Calculated properties

hcp Al(0001), d<sub>slab</sub> = 11.7 Å
functional: PBEsol
surface energy: 0.90 J/m²
experiment: Al (Fm-3m): mean surface energy 0.98 J/m² (crystal-vapor)

CrFeCoZn(110) (F-43m, #216), d<sub>slab</sub> = 6.1 Å
functional: MACE-MPA-0 (machine-learned potential)
surface energy: 1.46 J/m²

WCr<sub>2</sub>P<sub>3</sub>(11-20) (P-6m2, #187), d<sub>slab</sub> = 7.8 Å
functional: MACE-MPA-0 (machine-learned potential)
surface energy: 2.13 J/m²

zinc-blende InP(110), d<sub>slab</sub> = 8.3 Å
functional: PET-MAD-S 1.6 (machine-learned potential)
surface energy: 0.71 J/m²
experiment: surface energy 0.86 J/m² ((110) face, fracture surface energy)

TaWMo(110) (I4mm, #107), d<sub>slab</sub> = 9.0 Å
functional: PET-OMAD-S (machine-learned potential)
surface energy: 3.12 J/m²

WN(10-10) (P6<sub>3</sub>mc, #186), d<sub>slab</sub> = 7.5 Å
functional: LDA
surface energy: 1.78 J/m²

fluorite-type Al<sub>2</sub>Cu(110) (Fm-3m, #225), d<sub>slab</sub> = 10.1 Å
functional: LDA
remark: doubtful: it includes the strain energy of another functional's geometry
surface energy: 1.52 J/m²

NiCu<sub>2</sub>(111) (Fm-3m, #225), d<sub>slab</sub> = 9.3 Å
functional: SevenNet-l3i5 (machine-learned potential)
surface energy: 1.07 J/m²

Ir2ZnSi2 (P-3m1), (0001) surface, 5.5 Å film
functional: WC
remark: doubtful: it includes the strain energy of another functional's geometry
surface energy: 1.31 J/m²

KO<sub>3</sub>Cl phase II(11-20), d<sub>slab</sub> = 8.6 Å
functional: r²SCAN
surface energy: 0.18 J/m²

Li3As (Pm-3m), (111) surface, 9.1 Å film
functional: LDA
remark: doubtful: it includes the strain energy of another functional's geometry
surface energy: 0.62 J/m²

hcp Ag(0001), d<sub>slab</sub> = 7.1 Å
functional: vdW-DF-C09
surface energy: 1.33 J/m²
experiment: Ag (Fm-3m): mean surface energy 1.14 J/m² (crystal-vapor)

wurtzite InN(10-10) (P6<sub>3</sub>mc, #186), d<sub>slab</sub> = 6.2 Å
functional: PBE
surface energy: 1.10 J/m²

Pt2GeSi (P21/m), (010) surface, 3.7 Å film
functional: PET-OMat-S (machine-learned potential)
surface energy: 0.81 J/m²

AuIn<sub>2</sub>Sn<sub>2</sub>(010) (Fmm2, #42), d<sub>slab</sub> = 9.7 Å
functional: r²SCAN
remark: doubtful: it includes the strain energy of another functional's geometry
surface energy: 0.29 J/m²

GeSiN<sub>2</sub>O(010) (Cc, #9), d<sub>slab</sub> = 11.4 Å
functional: PBE
surface energy: 1.73 J/m²

cubic NbC(001), d<sub>slab</sub> = 4.4 Å
functional: LDA
surface energy: 1.96 J/m²
experiment: NbC (Fm-3m): mean surface energy 2.35 J/m²

B<sub>2</sub>Te<sub>5</sub>(100) (I4/m, #87), d<sub>slab</sub> = 7.6 Å
functional: revPBE
remark: doubtful: it includes the strain energy of another functional's geometry
surface energy: 0.06 J/m²

TiMoN(11-20) (P3m1, #156), d<sub>slab</sub> = 7.5 Å
functional: PBEsol
surface energy: 2.92 J/m²

osbornite (TiN), (001)-oriented surface, d<sub>slab</sub> = 4.2 Å
functional: r²SCAN
surface energy: 1.56 J/m²

InGa<sub>2</sub>PAs<sub>2</sub>(11-20) (P3m1, #156), d<sub>slab</sub> = 4.0 Å
functional: PW91
remark: doubtful: it includes the strain energy of another functional's geometry
surface energy: 0.40 J/m²

InAl6 (C2/m), (100) surface, 4.7 Å film
functional: PET-OMAD-S (machine-learned potential)
surface energy: 0.90 J/m²

Ca<sub>2</sub>Sn(001) (Pnma, #62), d<sub>slab</sub> = 14.4 Å
functional: PBE
surface energy: 0.95 J/m²

MgO (Fm-3m), (110) surface, 10.5 Å film
functional: PET-OMAD-S (machine-learned potential)
surface energy: 2.32 J/m²
experiment: MgO (Fm-3m): surface energy 1.2 J/m² (experimental)

TlBiSeTe(11-20) (R3m, #160), d<sub>slab</sub> = 4.4 Å
functional: PET-MAD-S 1.6 (machine-learned potential)
surface energy: 0.24 J/m²

CdHg<sub>4</sub>ZnSe<sub>6</sub>(010) (Cm, #8), d<sub>slab</sub> = 6.4 Å
functional: PBE+D3(BJ)
remark: doubtful: it includes the strain energy of another functional's geometry
surface energy: 0.42 J/m²

Ba<sub>3</sub>Al<sub>2</sub>Si<sub>2</sub>(010) (Immm, #71), d<sub>slab</sub> = 10.0 Å
functional: r²SCAN
remark: doubtful: it includes the strain energy of another functional's geometry
surface energy: 0.76 J/m²

pyrite-type PtSb<sub>2</sub>(111), d<sub>slab</sub> = 11.2 Å
functional: r²SCAN
remark: doubtful: it includes the strain energy of another functional's geometry
surface energy: 1.11 J/m²

V<sub>2</sub>N(110) (I4<sub>1</sub>/amd, #141), d<sub>slab</sub> = 4.2 Å
functional: PBEsol
surface energy: 3.10 J/m²

Co4Pt2Ni (C2/m), (100) surface, 12.7 Å film
functional: PBEsol
surface energy: 2.43 J/m²

B27 TiSi(100), d<sub>slab</sub> = 13.1 Å
functional: PBEsol
remark: doubtful: it includes the strain energy of another functional's geometry
surface energy: 2.56 J/m²

Li<sub>3</sub>Sb(111) (Pm-3m, #221), d<sub>slab</sub> = 9.5 Å
functional: MACE-MPA-0 (machine-learned potential)
surface energy: 0.39 J/m²